r2SCAN run on Fe5AlSi4 in P4/mmm, Mg in an interstitial position (Mg_i) (remark: with one Si atom pushed out of its site) finished: voltage for one added Mg atom = -3.66 V
r2SCAN run on LaIrO3 in Pnma, Mg in an interstitial position (Mg_i) finished: voltage for one added Mg atom = -0.38 V, volume that one added Mg atom takes up = 17.3 Å³, change of the cell's net moment with one Mg atom added = 0.00 μB
r2SCAN run on AlB2-type zirconium diboride in P6/mmm, Mg in an interstitial position (Mg_i) (remark: with one B atom pushed out of its site) finished: voltage for one added Mg atom = -5.03 V, volume that one added Mg atom takes up = 25.6 Å³
r2SCAN run on GaZr4N3 in P6_3/mmc, Mg in an interstitial position (Mg_i) (remark: with one Ga atom pushed out of its site) finished: voltage for one added Mg atom = -0.44 V, volume that one added Mg atom takes up = 13.3 Å³
r2SCAN+U run on Ba2Fe6O11 in Pnnm, interstitial Mg (remark: with one Fe atom pushed out of its site) finished: voltage for one added Mg atom = 0.82 V, volume that one added Mg atom takes up = 12.9 Å³